First-principles data

Within HSE06, rhombohedral SrBaSeS(101̄4) surface in R3m (terminated by SrBaSeS over SrBaSeS, from the bulk band edges) is found to have an electron affinity (EA) of 1.96 eV.